Calculated properties

* Sr4OI6 [P63mc], at 300 K: r²SCAN+rVV10 phonon frequency at which cumulative κ_lat reaches 50% of the total 23 cm-1, phonon frequency at which cumulative κ_lat reaches 90% of the total 85 cm-1
* barium strontium telluride BaSrTe2 [#166]: r²SCAN+rVV10 Ba root mean square displacement (1D RMSD) at 298 K 0.111 Å, Sr root mean square displacement (1D RMSD) at 298 K 0.113 Å, Te root mean square displacement (1D RMSD) at 298 K 0.110 Å
* ErBi2O4Br [#123]: r²SCAN Er root mean square displacement (1D RMSD) at 298 K 0.076 Å, Bi root mean square displacement (1D RMSD) at 298 K 0.074 Å, O root mean square displacement (1D RMSD) at 298 K 0.084 Å, Br root mean square displacement (1D RMSD) at 298 K 0.120 Å
* CrZrO4 [P2/c], at 300 K: r²SCAN+U 50% thermal conductivity accumulation frequency at 100 nm grain size 127 cm-1, 90% thermal conductivity accumulation frequency at 100 nm grain size 364 cm-1